DFT results

Formula  Symmetry  System  measured  Theory  Remark  Result
potassium cobalt iodide (K2CoI4)  #11  (001) biaxial strain, ε = -0.8%  -  optB88-vdW  -  maximum spin magnetic moment on a single atom 2.324 μB
tin silicide (SnSi4)  #166  (10-10) biaxial strain, ε = -1.2%  -  PET-OMat-S (machine-learned potential)  -  ΔE vs. the undeformed cell 3.168 meV/atom; average in-plane stress (tensile positive) -1.836 GPa
Sb2 Sc2 Se3 Te3  #8  -  -  SevenNet-0+D3(BJ) (machine-learned potential)  -  Hill-averaged shear modulus G_H 14.53 GPa; E_Hill 38.76 GPa; Poisson's ratio from the Hill-averaged bulk and shear moduli 0.334
B2 CoFe  #221  -  saturation moment per atom = 2.42 μB (ordered alloy)  DFT (PBEsol)  -  magnetic moment 2.24 Bohr magnetons per atom
lithium niobite (LiNbO2)  -  -  -  HSE06@PBE  -  computed band-gap energy 2.41 eV
AlB3N4  P3m1  -1% biaxial strain in the (11-20) plane  -  HSE06 hybrid DFT  -  computed minimum vertical band gap 6.449 eV
palladium platinum sulfide (PdPtS2)  #160  -  -  optB88-vdW  without LO-TO splitting  highest-frequency Γ mode without LO–TO splitting 297 cm-1
PtNiGe3  P3m1  -  -  PET-OMat-S (machine-learned potential)  -  C11 120.9 GPa; C12 107.2 GPa; C13 78.47 GPa; C33 107.6 GPa; C44 -13.51 GPa
hafnium oxide (HfO2)  #164  -  -  r²SCAN+rVV10  -  lowest zone-center optical phonon frequency (negative if imaginary) 283.4 cm-1
rock salt NaI  -  -  electronic permittivity = 2.96 (squared refractive index extrapolated from visible to infinite wavelength), refractive index = 1.775 (undoped)  DFT (PBE)  -  ε_∞ (isotropic average) 3.324; long-wavelength index of refraction (isotropic average) 1.823; linear birefringence (e-ray index minus o-ray index) 0.000
B2 MgPd  -  -  -  DFT (PBEsol)  -  electronic density of states near the Fermi level (within about 0.2 eV) 0.451 states/eV per atom
Ge3 Si1 Sn4  #8  +3% biaxial (001) strain at constant perpendicular cell length  -  PW91  -  electronic density of states near the Fermi level (within about 0.2 eV) 0.130 states/eV per atom; ΔE vs. the undeformed cell 17.19 meV/atom; average in-plane stress (tensile positive) 2.888 GPa